Computed values

At the PBEsol level, Ru at the Co position (next to 4 Mn and 8 Ni) in tetragonal MnFeCo2Ni4 [P4/mmm, no. 123] (1 of 8 replaced) (remark: doubtful) shows a net spin moment of the cell of 40.86 μB.
According to r2SCAN, dolomite-type CaB2SnO6 has a lattice constant a of 4.868 Å and a lattice constant c of 16.11 Å. In experiments on it, a = 4.853 Å (nordenskiöldine).
At the r2SCAN level, Cl substituting for Te (next to 3 Bi) in a sheet of ScGeBiTe4 (1 in 16) (remark: doubtful) shows a work function of 5.10 eV.
At the r2SCAN level, MgHg2S3 [Cmc21] shows a density of 5.805 g/cm³, a mean distance to the nearest neighbour of 2.485 Å, a lattice constant a of 12.37 Å, a lattice constant b of 7.147 Å, a lattice constant c of 6.752 Å and a mean distance from Mg to its 4 nearest neighbours of 2.445 Å.